crystal & system & method & remark & log10(reaction probability per collision from the gas) at 300 °C, site blocking by the layer ignored \\
\hline
SiH$_{4}$* → SiH$_{3}$* + H* on Mo(110) precovered with 10.7 O/nm² & supercell area of 1.12 nm² & harmonic transition-state theory on optB88-vdW//rev-vdW-DF2 & the same calculation in rev-vdW-DF2 missed its lab check on clean surfaces' barriers; the layer has a lower arrangement that the search missed; any barrier to entering the layer is left out & -1.4 \\
the reaction Rh(acac)(cod)* → Rh(cyclo[CH2CH2CHCHCH2CHCHCH])(acac)* + H* on Rh(111) precovered with 10.2 H per nm² & 1.57 nm² cell, acac: acetylacetonate, cod: 1,5-cyclooctadiene & harmonic transition-state theory on r2SCAN+rVV10//rev-vdW-DF2 & the same calculation in rev-vdW-DF2 missed its lab check on clean surfaces' barriers; any barrier to entering the layer is left out; the slab's lower magnetic state isn't used; may be too fast, as any rise to the separated fragments isn't counted & 0.0 \\
the reaction CH3CH2OH* → CH3CH2O* + H* on Ru(0001) precovered with 1.3 PhEt per nm² & 1.59 nm² cell, PhEt: ethylbenzene & harmonic transition-state theory on r2SCAN+rVV10//rev-vdW-DF2 & the same calculation in rev-vdW-DF2 missed its lab check on clean surfaces' barriers; any barrier to entering the layer is left out & -1.0 \\